- titanium tantalum vanadium silicide Ti₂TaVSi₄ (Pmmm): rSCAN average DOS within approximately ±0.2 eV of the Fermi level 0.522 states/eV per atom
- Ge7Si9 (Pm), -2.4% biaxial strain in the (010) plane: PBEsol (remark: doubtful: the gap is so narrow that the bands may be crossed or inverted) calculated min. direct gap 0.030 eV